DFT results

AgAl (Pmmn), neutral hydrogen in an interstitial position (H_i), under -1.2% of biaxial strain in the (010) plane, 32-atom cell, Ag-rich by DFT-r2SCAN (remark: doubtful: it includes the strain energy of another functional's geometry) => ΔEf 0.8 eV
ZrWS2 (Pmm2), neutral zirconium on the tungsten site (Zr_W), 32-atom cell, from the pure elements by revPBE (remark: doubtful: it includes the strain energy of another functional's geometry) => ΔEf -3.4 eV
CoNiSi4 (R-3m), neutral cobalt on the silicon site (Co_Si) (10-fold site), 24-atom cell, from the pure elements by DFT (LDA) => ΔEf 1.3 eV
La3YO6 (P3m1), neutral La vacancy (site 1 of 3), 40-atom cell, from the pure elements by SevenNet-l3i5 (machine-learned potential) => ΔEf 11.6 eV
ScTaMo4 (F-43m), neutral Mo vacancy, 24-atom cell, from the pure elements by PET-MAD-S 1.6 (machine-learned potential) => ΔEf 3.1 eV
As2Se3, neutral selenium monovacancy (V_Se) (site 1 of 3) in a sheet, 30-atom cell, As-rich by DFT-r2SCAN (remark: doubtful: it includes the strain energy of another functional's geometry) => ΔEf 0.8 eV
TiSi (Cmmm), neutral titanium monovacancy (V_Ti), 32-atom cell, Ti-rich by DFT-r2SCAN => ΔEf 1.6 eV
SnO (Pmn21), neutral tin monovacancy (V_Sn), under +2.4% of biaxial strain in the (010) plane, 32-atom cell, Sn-rich by MACE-MPA-0 (machine-learned potential) (remark: doubtful: it includes the strain energy of another functional's geometry) => ΔEf 1.5 eV
V2Si3C5 (P3m1), neutral carbon on the silicon site (C_Si) (site 2 of 3), 40-atom cell, from the pure elements by DFT (LDA) (remark: doubtful: it includes the strain energy of another functional's geometry) => ΔEf 4.2 eV
ordered Sn0.5Ge0.5O2 (Pmn21), neutral germanium monovacancy (V_Ge), 24-atom cell, from the pure elements by DFT-PBE (remark: doubtful: it includes the strain energy of another functional's geometry) => ΔEf 10.4 eV
Ge3Si3N8 (P-6), neutral Cu interstitial, 28-atom cell, from the pure elements by DFT-r2SCAN (remark: doubtful: it includes the strain energy of another functional's geometry) => ΔEf 4.0 eV
Pb2ScNbO6 (Amm2), neutral copper in an interstitial position (Cu_i), 30-atom cell, from the pure elements by DFT-PBE (remark: doubtful: it includes the strain energy of another functional's geometry) => ΔEf 3.3 eV